compound	space group	system	functional	remark	γ_surf [J/m^2]
Hf₄N₄Nb	I4/m	(001) slab, 6.8 Å thick layer	r2SCAN+rVV10	doubtful: it includes the strain energy of another functional's geometry	2.06